Task: estimate the DD-PBE0 + transition-state theory with r2SCAN prefactors result for an O vacancy in amorphous In-Zn oxide (In:Zn = 1:3) (153-atom sample no. 2) (remark: a learned potential made the glass; not checked against measurements).
Answer: log10 D_0 (cm²/s), q = +2, 100–400 °C -0.6

Q: What does G0W0@ωB97X-D3(BJ)//ωB97X-D3(BJ) give for gaseous MoCl3(NMe2) (name: trichloro(dimethylamido)molybdenum) (remark: not checked against measurements)?
A: The electron binding energy of occupied level 1, numbered downward from the highest with degenerate levels taken together is 8.0 eV, the electron binding energy of occupied level 2, numbered downward from the highest with degenerate levels taken together is 8.7 eV, the electron binding energy of occupied level 3, numbered downward from the highest with degenerate levels taken together is 10.2 eV, the electron binding energy of occupied level 4, numbered downward from the highest with degenerate levels taken together is 10.9 eV, the electron binding energy of occupied level 5, numbered downward from the highest with degenerate levels taken together is 11.3 eV and the electron binding energy of occupied level 6, numbered downward from the highest with degenerate levels taken together is 11.7 eV.

Task: estimate the transition-state theory on rev-vdW-DF2 with r2SCAN+rVV10's prefactor result for Ag/m-HfO2(-111) (single adatom, clean surface) (remark: the same calculation in r2SCAN+rVV10 missed its lab check on barriers).
Answer: adatom hop rate per path along the second-easiest diffusion direction at 25 °C 8.5e+07 s⁻¹, adatom hop rate per path along the second-easiest diffusion direction at 100 °C 6.9e+08 s⁻¹, adatom hop rate per path along the second-easiest diffusion direction at 250 °C 7.6e+09 s⁻¹ and adatom hop rate per path along the second-easiest diffusion direction at 400 °C 2.9e+10 s⁻¹

Q: What does r2SCAN give for a V_O–2H complex near the Al2O3/4H-SiC(0001) interface (0.8 Å into the amorphous Al2O3 from interface 1, the Si face, (0001), of 4H-SiC against Al2O3) (remark: one site in one model; shallow levels aren't counted)?
A: The stable charge state at the VBM of 4H-SiC is 2 e and the stable charge state at the CBM of 4H-SiC is 0.00 e.

Task: estimate the r2SCAN result for a Zn atom (bonded to 4 O; 3.88 Å from the defect) at interstitial H (charge +1; as a hydroxyl; nearest metals Zn at 2.4 Å, Ga at 2.4 Å, Zn at 2.6 Å, In at 2.7 Å and Ga at 2.8 Å) in amorphous In-Ga-Zn-O (In:Ga:Zn = 1:1:4) (remark: not checked against measurements; a learned potential made the glass; includes a lasting rearrangement of the glass; without the cell's charged background, about 0.2 eV higher per unit of positive charge; with the core hole its sign may differ).
Answer: Zn 1s BE shift (initial state only) vs. mean Zn BE of the defect-free film 0.08 eV and defect-induced initial-state shift in the Zn 1s binding energy of the same atom 0.03 eV

Task: estimate the harmonic transition-state theory on r2SCAN+rVV10//rev-vdW-DF2 result for Si2H6* → SiH3SiH2* + H* on CoSi(100) (Co/Si-terminated) with 1.3 nm⁻² of preadsorbed N,N'-diisopropylacetamidinate (1.56 nm² cell, iPr-amd: N,N'-diisopropylacetamidinate) (remark: the same calculation in rev-vdW-DF2 missed its lab check on clean surfaces' barriers; the slab's lower magnetic state isn't used).
Answer: log10(k_rev/s⁻¹) at 300 °C, per site at unit coverages 2.8 and log10(reaction probability per collision from the gas) at 300 °C, site blocking by the layer ignored 0.0

Q: What does B3LYP-D4/C-PCM give for the first transition state in the aqueous cleavage of the Si-O bond of Si(OH)3-OH by water (helped by acetic acid) (3 further explicit waters, etchant at 1 mol/L, associative path; at this point: Si-O forms and 2 H transfers)?
A: The internuclear distance of the scissile Si–O bond to the leaving group is 1.748 Å, the unsigned wavenumber of the imaginary mode is 660 cm⁻¹, the incipient Si–O bond length is 1.845 Å and the angle θ between the incipient bond and the bond to the leaving group (LG) is 86 degrees.

Task: estimate the HSE06 result for the Mg_C–Al_C center in diamond (carbon) (charge 0, spin 1/2, about Cs symmetry, nucleus: C with 3 C at 1.50 to 1.53 Å and 1 Al at 1.93 Å, with the most spin, mean of 2 alike).
Answer: smallest-magnitude principal value of the ¹³C hyperfine tensor 39.9 MHz, intermediate-magnitude principal value of the ¹³C hyperfine tensor 40.5 MHz, ¹³C hyperfine tensor eigenvalue with the largest absolute value 127 MHz and core spin-polarisation contribution to the ¹³C Fermi contact term -32.6 MHz

Q: What does transition-state theory on rev-vdW-DF2 with r2SCAN+rVV10's prefactor give for a single In adatom on bare NiAl(110) (remark: the same calculation in r2SCAN+rVV10 missed its lab check on barriers; only a scale, as the barrier is under 3 kT)?
A: The single-path hopping rate in the most favorable direction at 25 °C is 8.3e+11 s⁻¹, the single-path hopping rate in the most favorable direction at 100 °C is 9.3e+11 s⁻¹, the single-path hopping rate in the most favorable direction at 250 °C is 1.1e+12 s⁻¹ and the single-path hopping rate in the most favorable direction at 400 °C is 1.2e+12 s⁻¹.

Task: estimate the LAK on r2SCAN geometries result for an In atom (neighbours O at 2.10, 2.16, 2.16, 2.45 and 2.47 Å; H at 1.83 Å; nearest metal Zn at 3.03 Å; 1.83 Å from the defect) at an O vacancy holding two H (charge 0; as two H on metals; the missing O was bonded to 4 In; nearest metals In at 2.2 Å, In at 2.3 Å, In at 2.4 Å, In at 2.8 Å and Zn at 3.0 Å) in amorphous In-Ga-Zn oxide (In:Ga:Zn = 2:1:3) (remark: such values missed their lab check, which had only other elements; a learned potential made the glass).
Answer: quadrupole coupling constant C_Q of ¹¹⁵In 217 MHz and quadrupole asymmetry parameter η 0.75

Task: estimate the binary-encounter-Bethe (BEB) theory on G0W0 levels//ωB97X-D3(BJ) result for gaseous RuOBr4 (name: tetrabromooxoruthenium) (remark: not checked against measurements).
Answer: total electron-impact ionization cross section Q_ion(10 eV) 0.0643 Å², total electron-impact ionization cross section Q_ion(12 eV) 1.43 Å², total electron-impact ionization cross section Q_ion(15 eV) 5.09 Å², total electron-impact ionization cross section Q_ion(20 eV) 10.8 Å², total electron-impact ionization cross section Q_ion(30 eV) 17.9 Å² and total electron-impact ionization cross section Q_ion(50 eV) 22.9 Å²

Q: What does r2SCAN+rVV10 give for H2Se/C54-TiSi2(001), clean surface (coverage 0.64 per nm², intact) (remark: the thin slab distorts; the surface is metastable, as it has a lower form; at best metastable, as a reacted form is lower in r2SCAN+rVV10)?
A: The deformation energy of the surface is 0.02 eV, the deformation energy of the adsorbate is 0.00 eV, the E_int between the deformed adsorbate and surface is -0.95 eV, the adsorption energy contribution from nonlocal vdW correlation is -0.19 eV, the ΔE_ZPE on adsorption is 0.06 eV and the maximum harmonic frequency of the adsorbate is 2339 cm⁻¹.

Task: estimate the HSE06 result for the V_N–Si_Al center in aluminum nitride (charge +1, spin 1/2, about Cs symmetry, nucleus: Al with 4 N at 1.87 to 1.92 Å, 3.09 Å from the atom with the most spin, mean of 2 alike) (remark: the isotropic part lacks core polarization).
Answer: ²⁷Al principal hyperfine constant A_ii (smallest in magnitude) 10.8 MHz, intermediate-magnitude principal value of the ²⁷Al hyperfine tensor 10.9 MHz and aluminum-27 A-tensor principal value with the largest magnitude 14.3 MHz

Task: estimate the optB88-vdW//rev-vdW-DF2 result for the reaction HfCpCl3* + Si* → HfCpCl2* + SiCl* on Si-terminated HfSi(210) (axes b < c < a) (remark: the same calculation in rev-vdW-DF2 missed its lab check; no saddle, and the path may rise further).
Answer: E_max(proposed path) − ΣE(separately adsorbed reactants) 0.78 eV

Task: estimate the r2SCAN+rVV10 result for zinc blende GaN with Mg on 18.8% of the cation sites and compensating vacancies on 6.25% of the N sites (stress-free, one quasi-random Ga39Mg9N45 cell) (remark: the same calculation in HSE06 missed its lab check).
Answer: calculated E_gap (counting any defect levels) 0.9 eV

Q: What does HSE06+D3(BJ) give for a near-interfacial O_i defect in the a-HfO2/single-layer WS2 heterostructure (0.3 Å into the monolayer WS2 from interface 1, bonded to 3 Hf at charge +1, bonded to 3 Hf at charge -2) (remark: one site in one model; one charge is only metastable; includes a wider rearrangement of the stack; the defect moves or rebonds away from this site; not converged with the cell's size; its depth differs with its charge; this method missed its lab check)?
A: The energy separation from the monolayer WS2 VBM up to the (0/-1) transition level is 2.45 eV, the adiabatic (0/-1) trap level below the monolayer WS2 conduction band is -0.38 eV, the (0/-1) charge transition level above the VBM of amorphous HfO2 is 3.72 eV and the depth of the (0/-1) defect level below the conduction band edge of amorphous HfO2 is 1.83 eV.

Q: What does RPBE//rev-vdW-DF2 give for the reaction AlH3(N(CH3)3)* → AlH3* + N(CH3)3* on Al-terminated RuAl(100) precovered with 2.5 acac per nm² (1.61 nm² cell, acac: acetylacetonate) (remark: the barrier may be too high, as the path starts above the reactants' lowest state; the reactant is unbound in this method, so this means little)?
A: The energy barrier for the surface reaction from the adsorbed initial state is 0.50 eV.

Task: estimate the RPBE result for Mn in place of Mo at the coincidence heterointerface of tetragonal MoSi2(110) and pure Ti(0001) (one solute atom per 0.71 nm², matched at 4:9 surface cells, rotated by 0.1°, Ti strained by 2.8% and 2.5%) (remark: the same calculation in r2SCAN missed its lab check; an idealized interface, with no sites tried inside the Ti; the conductor would break within itself first).
Answer: Rice-Wang change in cleavage work per impurity atom (negative when embrittling), impurity left on the MoSi2 side of the cleaved interface -0.16 eV

Task: estimate the ωB97M-V/SMD//B3LYP-D4 result for Hf–N bond cleavage in Hf(OH)3-NHHf(OH)3 (a cluster model of an oxidized hafnium nitride surface) by H3PO4 in aqueous solution (3 further explicit waters, etchant at 1 mol/L, a path on which the metal first binds the new group) (remark: this method missed its lab check; no saddle was found, so a constrained structure stands in for it; includes the metal's uptake of water; the metal may hold too few waters; forms with a further bridge, which can be much lower, were left out).
Answer: ΔG(TS3, Hf–N cleavage) vs. separated reactants at 25 °C -170.4 kJ mol⁻¹

Task: estimate the r2SCAN result for the recoil ejection of F from the surface of Si(110):H (1 H per top Si) after H → F exchange at 2.4 sites/nm² (kick along the outward normal to the F atom, which has 1 F-Si bond to the surface and is outermost, 1.25 nm² cell at 0 K).
Answer: pre-recoil F–Si bond distance between the kicked species and the surface 1.63 Å and pre-kick Bader charge of the kicked F -0.86 e

Q: What does r2SCAN give for an O atom (of a hydroxyl; neighbours In at 2.17 Å (which has 6 O), In at 2.23 Å (6 O); H at 0.986 Å; 0.99 Å from the defect) at interstitial H (charge -1; as a hydroxyl; nearest metals Zn at 2.5 Å, In at 2.6 Å, In at 2.6 Å, Zn at 2.7 Å and In at 2.9 Å) in amorphous indium zinc oxide with an atomic In:Zn ratio of 2:1 (remark: not checked against measurements; a learned potential made the glass; it may ionize in a larger cell; metals trap two of the electrons, and in HSE06 such forms are almost never as stable as charge +1; includes a lasting rearrangement of the glass; without the cell's charged background, about 0.2 eV higher per unit of positive charge; with the core hole its sign may differ)?
A: The O 1s BE shift (initial state only) vs. mean O BE of the defect-free film is 0.40 eV and the defect-induced initial-state shift in the O 1s binding energy of the same atom is 0.98 eV.

Q: What does rev-vdW-DF2 give for the Langmuir–Hinshelwood step NH3* + F* → NH2* + HF* on the (211) surface of Ir precovered with 12.8 F per nm² (1.09 nm² cell)?
A: The N-H bond length in the transition state (breaking bond) is 2.07 Å, the TS H···F distance (bond formation) is 0.97 Å, the modulus of the imaginary harmonic frequency of the transition structure on a rigid slab is 499 cm⁻¹, the Q_ads^TS (Bader, net) is 0.04 e and the ΔE_ZPE‡ for the forward reaction is -0.15 eV.

Q: What does r2SCAN give for V_O in amorphous Al-Sn-Zn-O (Al:Sn:Zn = 1:2:4 at. ratio) (mean over sites) (remark: a learned potential made the glass; probably too shallow; leaves out levels buried in the valence band, so may be too shallow)?
A: The E_KS − E_CBM for the filled defect level, q = 0 is -0.83 eV.

Task: estimate the RPBE ΔSCF on r2SCAN+rVV10 geometries result for a surface Si atom (bonded to 3 Co and 3 Si, and to C of the adsorbate; 0.1 Å below the adsorbate-free surface's top heavy atom) beside intact adsorbed NiCp2 on clean Si-Co-Si trilayer-terminated CoSi2(111) (coverage 0.91 per nm²) (remark: its lab check passed, but had no case like this; partly dissociated, with a bond stretched by over 18%).
Answer: Si 2p3/2 core-level binding energy (CLBE, Fermi-level reference, aligned to one measured peak) 99.36 eV and Si 2p3/2 core-level shift with respect to the substrate line -0.14 eV